Calculated properties

1. ordered Hf0.2Zr0.8Se2 (space group C2/m), 2D sheet, 2 ML: r²SCAN+D3(BJ) directional harmonic mean hole mass ⟨1/mh*⟩⁻¹ 0.206 m_0
2. Ga4PAs2Sb (space group I-4): mTASK directional harmonic mean hole mass ⟨1/mh*⟩⁻¹ 0.148 m_0
3. Rb2TeO2F4 (space group I4/m): r²SCAN+D4 (remark: doubtful) directional harmonic mean hole mass ⟨1/mh*⟩⁻¹ 5.651 m_0
4. scandium(III) selenide (space group R-3c): DFT (PBEsol) directional harmonic mean hole mass ⟨1/mh*⟩⁻¹ 0.267 m_0
5. YBi5Sc2O12 (space group P1): DFT (PBEsol) (remark: doubtful) directional harmonic mean hole mass ⟨1/mh*⟩⁻¹ 1.161 m_0
6. Fr2RbNbTe4 (space group I-42m): DFT (PBEsol) directional harmonic mean hole mass ⟨1/mh*⟩⁻¹ 0.969 m_0, C11 26.13 GPa, C12 3.96 GPa, C13 3.54 GPa, C33 24.51 GPa
7. Sc4Ga2AlBN8 (space group P1): DFT-LDA (remark: doubtful) directional harmonic mean hole mass ⟨1/mh*⟩⁻¹ 1.208 m_0
8. Pb2Ta2O7 (space group C2/m): r2SCAN meta-GGA directional harmonic mean hole mass ⟨1/mh*⟩⁻¹ 0.750 m_0